DFT results

SiS2, Ga substituting for Si in a sheet, 11.1% Ga; GGA-PBEsol (remark: doubtful); total magnetic moment per cell 0.500 μ_B; largest local magnetic moment (spin contribution) 0.035 μ_B
CsTlBr$_2$ (R$\bar{3}$m), neutral Cs-site vacancy, 28-atom cell; r²SCAN; total magnetic moment per cell 1 μ_B; largest local magnetic moment (spin contribution) 0.079 μ_B
Ni$_2$GeO$_4$ (Fd$\bar{3}$m), Ta replacing Ni, 1 in 8; r2SCAN+rVV10; total magnetic moment per cell 13 μ_B; largest local magnetic moment (spin contribution) 1.634 μ_B
Hf$_2$MoO$_6$ (C2/m), vanadium replacing Hf, 25% V; r²SCAN; total magnetic moment per cell 5 μ_B
Ca$_2$MnI$_6$, neutral I-site vacancy in a sheet, 36-atom cell; r²SCAN; total magnetic moment per cell 19 μ_B; largest local magnetic moment (spin contribution) 4.553 μ_B
η-Fe$_5$Si$_3$, Ga replacing Fe (15-fold site), 1 in 20; GGA-PBEsol (remark: doubtful); total magnetic moment per cell 25.01 μ_B
RbCdInCl$_6$ (P312), neutral Cl-site vacancy, 27-atom cell; r²SCAN; total magnetic moment per cell 1 μ_B; largest local magnetic moment (spin contribution) 0.307 μ_B
Cs3RbTe2 (P-4m2), neutral Cs vacancy (site 2 of 3), 24-atom cell; r²SCAN; total magnetic moment per cell 1 μ_B; largest local magnetic moment (spin contribution) 0.159 μ_B
Cu2FeSnS4 (P-42m), neutral Sn interstitial, 32-atom cell; HSE; total magnetic moment per cell 1.998 μ_B; largest local magnetic moment (spin contribution) 3.457 μ_B
2H-AgAlO$_2$, Re replacing Al, 1 in 8; PBEsol+SOC (remark: doubtful: the moment doesn't fit the electron count, so bands are partly filled on this k-mesh); total magnetic moment per cell 2.251 μ_B; largest local magnetic moment (spin contribution) 1.867 μ_B; largest magnitude of the atomic orbital moment μ$_L$ 0.006 μ_B
Ta$_5$Mo$_4$Fe (P4/mmm), neutral Ta antisite on the Fe site, 40-atom cell; r²SCAN (remark: doubtful); total magnetic moment per cell 1.856 μ_B
monoclinic ZnMoO$_4$, Ag replacing Zn, 1 in 4; r²SCAN; total magnetic moment per cell 1 μ_B; largest local magnetic moment (spin contribution) 0.469 μ_B
Li$_2$PbGeCl$_6$ (R3), Ga replacing Ge, 1 in 4; r²SCAN; total magnetic moment per cell 1 μ_B; largest local magnetic moment (spin contribution) 0.361 μ_B
Cu$_2$ZnSiSe$_4$ (Pmn2$_1$), Cr replacing Si, 1 in 4; vdW-DF2; total magnetic moment per cell 2 μ_B; largest local magnetic moment (spin contribution) 2.593 μ_B
6H-ZnS (P63mc), As substituting for Zn (site 2 of 3), 1 in 24; MS-PBEl; total magnetic moment per cell 1 μ_B; largest local magnetic moment (spin contribution) 0.331 μ_B
NaAgCl$_6$ (P$\bar{1}$), neutral Na self-interstitial, 32-atom cell; r2SCAN+D3(BJ); total magnetic moment per cell 1 μ_B; largest local magnetic moment (spin contribution) 0.205 μ_B
cubic BaZrO$_3$ (Pm$\bar{3}$m), Bi replacing Ba, 1 in 8; DFT-LDA (remark: doubtful); total magnetic moment per cell 0.001 μ_B; largest local magnetic moment (spin contribution) 0.000 μ_B
chalcopyrite ZnSiAs$_2$, vanadium replacing Si, 1 in 8; r²SCAN; total magnetic moment per cell 1 μ_B; largest local magnetic moment (spin contribution) 1.218 μ_B
YRhF6 (R-3), neutral F vacancy, 32-atom cell; r²SCAN; total magnetic moment per cell 1 μ_B; largest local magnetic moment (spin contribution) 0.691 μ_B
zinc tetracyanidoborate, neutral carbon on the nitrogen site (C_N) (site 2 of 2) in a sheet, 19 atoms per supercell; GAM; total magnetic moment per cell 1 μ_B; largest local magnetic moment (spin contribution) 0.272 μ_B
wolframite-type ScTaO4 (P2/c), Ni substituting for Sc, 1 in 8; GGA-PBEsol; total magnetic moment per cell 1 μ_B; largest local magnetic moment (spin contribution) 0.753 μ_B
TiRuO$_3$ (P2$_1$/m), Cd replacing Ti, 1 in 8; r2SCAN+D3(BJ); total magnetic moment per cell 2 μ_B; largest local magnetic moment (spin contribution) 0.907 μ_B
scheelite-type CaMoO4 (I41/a), Cr substituting for Ca, 1 in 4; TM; total magnetic moment per cell 4 μ_B; largest local magnetic moment (spin contribution) 3.590 μ_B
CsZn2BO3Cl2 (R32), neutral B interstitial, 36-atom cell; PBEsol+D3; total magnetic moment per cell 1 μ_B; largest local magnetic moment (spin contribution) 0.362 μ_B
KPO2F2 (Pnma), Ge substituting for P, 1 in 4; GGA-PBEsol; total magnetic moment per cell 1 μ_B; largest local magnetic moment (spin contribution) 0.421 μ_B
Pb5S2Se3 (C2/m), In substituting for Pb (next to 6 Se), 1 in 15; r²SCAN (remark: doubtful: the moment doesn't fit the electron count, so bands are partly filled on this k-mesh); total magnetic moment per cell 0.801 μ_B; largest local magnetic moment (spin contribution) 0.188 μ_B
LiAgCl2 (I-42d), neutral Cl vacancy, 32-atom cell; vdW-DF-cx; total magnetic moment per cell 1 μ_B; largest local magnetic moment (spin contribution) 0.297 μ_B
BaZrAs$_2$O$_8$ (C2/m), Y replacing Ba, 1 in 4; N12 (remark: doubtful); total magnetic moment per cell 0.233 μ_B; largest local magnetic moment (spin contribution) 0.029 μ_B
In$_5$GaP$_5$Sb (Pmm2), Si replacing P (site 3 of 5), 1 in 20; r²SCAN (remark: doubtful); total magnetic moment per cell 0.343 μ_B; largest local magnetic moment (spin contribution) 0.064 μ_B
MnHfAs$_2$O$_8$ (I$\bar{4}$m2), Cl replacing O (2-fold site), 1 in 24; mBEEF (remark: not the ground state); total magnetic moment per cell 14 μ_B; largest local magnetic moment (spin contribution) 4.615 μ_B
Sc$_2$TiO$_5$ (Cmc2$_1$), Hf replacing Sc (site 1 of 2), 1 in 12; LDA+U; total magnetic moment per cell 1 μ_B; largest local magnetic moment (spin contribution) 0.705 μ_B
CdAt$_2$ (R$\bar{3}$m), neutral Cd-site vacancy (site 1 of 2), 24-atom cell; rVV10 (remark: doubtful); total magnetic moment per cell 0.273 μ_B; largest local magnetic moment (spin contribution) 0.031 μ_B